Computed values

r²SCAN run on Cs2AmO2F4 in C2/m finished: sizes of spin moments (with spin-orbit coupling, Am) = 2.45 μB, sizes of spin moments (with spin-orbit coupling, O) = 0.15 μB, net spin moment (with spin-orbit coupling) = 2.87 μB per formula unit